Calculated properties

compound; symmetry; system; functional; remark; ΔE_sub [eV]
monoclinic Nb4AsP3; No. 6; Ge incorporated on the As sublattice (site 2 of 2), substitution level 1/4; AM05; doubtful: it includes the strain energy of another functional's geometry; 1.00
rhombohedral Mg9LaY2; No. 166; K incorporated on the La sublattice, substitution level 1/4; DFT (PBEsol); -; 1.01
orthorhombic Mg5Sb; No. 65; Li incorporated on the Mg sublattice (site 2 of 3), substitution level 1/30; r2SCAN+rVV10; doubtful: it includes the strain energy of another functional's geometry; -0.35
Zn3Ga2Ge3N8; Cmm2; In substituting for Ga (site 1 of 2), 1 in 4; MACE-MPA-0 (machine-learned potential); -; 1.47
Y2Pt3NiGe4; C222; Ga substituting for Ge (site 2 of 3), 1 in 12; DFT (PBEsol); -; -0.34
tetragonal PtNiSi; No. 129; Ge incorporated on the Si sublattice, substitution level 1/8; hybrid DFT (HSE06); -; 0.83
tetragonal lead titanate; No. 99; Te incorporated on the Pb sublattice, substitution level 1/8; hybrid DFT (HSE06); doubtful: it includes the strain energy of another functional's geometry; 4.25
orthorhombic PbSn3Se4; No. 65; S incorporated on the Se sublattice (next to 1 Pb and 5 Sn), substitution level 1/16; hybrid DFT (HSE06); doubtful: it includes the strain energy of another functional's geometry; 0.14
orthorhombic lithium manganese(III) oxide (LiMnO2); No. 70; Pb incorporated on the Li sublattice, substitution level 1/8; hybrid DFT (HSE06); -; 4.97
Y4Ru3Rh; P4/mmm; Ag substituting for Ru (site 2 of 3), 1 in 12; DFT (PBEsol); -; -0.67
AgHg2BSe4; I-4; Sb substituting for Hg (site 1 of 2), 1 in 8; hybrid DFT (HSE06); doubtful: it includes the strain energy of another functional's geometry; 1.94
cubic Ta3Al2C; No. 213; Cl incorporated on the C sublattice, substitution level 1/4; N12; -; 3.41
A15 chromium; -; substitutional Pd atom (12-fold site), substitution level 1/32; LAK; doubtful: it includes the strain energy of another functional's geometry; 0.96
tetragonal YPd6Sb; No. 123; In incorporated on the Sb sublattice, substitution level 1/4; DFT (PBEsol); -; -0.50
rhombohedral Ag3Cu2Al3; No. 160; Hg incorporated on the Al sublattice (next to 9 Al and 3 Cu), substitution level 1/12; rMS-RPBEl; doubtful: it includes the strain energy of another functional's geometry; 0.58
Ag2SnSe3; Fdd2; Cd substituting for Ag (site 1 of 3), 1 in 8; PET-OMat-S (machine-learned potential); -; -0.53
La3Sb; Pm-3m; Ge substituting for Sb, 1 in 8; PET-OMAD-S (machine-learned potential); -; 0.86
Y2Ni12P7; P-6; S substituting for P (3-fold site), 1 in 14; DFT (PBEsol); -; 0.59
Ge2AlTaO6; -; Bi incorporated on the Ge sublattice in a sheet, substitution level 1/6; DFT (PBEsol); -; 2.02
monoclinic Zn3SbI3; No. 6; Bi incorporated on the Sb sublattice, substitution level 1/4; MS1; doubtful: it includes the strain energy of another functional's geometry; 0.45
Cu3Au-type Mn3Ge; -; Cd incorporated on the Mn sublattice, substitution level 1/24; PET-OMat-S (machine-learned potential); -; 1.93
rhombohedral MgCrF6; No. 148; In incorporated on the Cr sublattice, substitution level 1/4; DFT (r2SCAN); doubtful; 2.71
orthorhombic Sr2NiZn3Ga4; No. 21; Hg incorporated on the Ga sublattice (site 1 of 3), substitution level 1/12; PET-OMAD-S (machine-learned potential); -; 0.17
tetragonal Ag2ZnIn; No. 139; Au incorporated on the Ag sublattice, substitution level 1/16; DFT (r2SCAN); -; -0.32